Computed values

r²SCAN on HSE06 geometries gives the yttrium–titanium complex (YAl–TiAl) in AlN (charge -1, spin 1, about Cs symmetry, nucleus: Ti with 5 N at 2.04 to 2.69 Å, part of the defect and with the most spin) (remark: transition-metal guests' couplings missed their lab check; the orbital term is left out, and may be large; in a test radical the isotropic part was over 25% off the all-electron value) a ⁴⁷Ti anisotropic hyperfine coupling b (A∥ = a + 2b) of -5.07 MHz. PBEsol on HSE06 geometries predicts that the hydrogen–titanium complex (H_i–Ti_Hf) in polar orthorhombic HfO2 in Pca21 (charge -3, spin 1, about C1 symmetry, nucleus: Ti with 7 O at 2.18 to 2.41 Å, part of the defect and with the most spin) (remark: transition-metal guests' couplings missed their lab check; the electron may be partly the host's own; the orbital term is left out, and may be large) has a ⁴⁷Ti anisotropic hyperfine coupling b (A∥ = a + 2b) of -2.15 MHz. HSE06 hybrid DFT gives a vacancy of O in rutile TiO2 in P42/mnm (charge 0, spin 1, about C1 symmetry, nucleus: Ti with 6 O at 1.98 to 2.05 Å, 7.52 Å from the atom with the most spin) (remark: hardly checked against measurements for such a metal; the orbital term is left out, and may be large) a ⁴⁷Ti anisotropic hyperfine coupling b (A∥ = a + 2b) of 6.41 MHz. r²SCAN on HSE06 geometries gives Ti on Zr's site next to interstitial F in monoclinic ZrO2 in P21/c (charge -2, spin 1/2, about C1 symmetry, nucleus: Ti with 7 O at 1.97 to 2.44 Å, part of the defect and with the most spin) (remark: transition-metal guests' couplings missed their lab check; the orbital term is left out, and may be large; in a test radical the isotropic part was over 25% off the all-electron value) a ⁴⁷Ti anisotropic hyperfine coupling b (A∥ = a + 2b) of 14.3 MHz.